TaNb<sub>4</sub>CN<sub>4</sub> (space group #38), shear strain of +2.25% between the [010] and [100] directions
functional: PET-OMAD-S (machine-learned potential)
strain-induced change in total energy: 2.917 meV per atom
shear component of the stress tensor: 3.824 GPa

HfTiSe2Te2 (space group P3m1)
functional: PBE+D3(BJ)
remark: doubtful
electronic density of states near the Fermi level (within about 0.2 eV): 0.337 states/eV per atom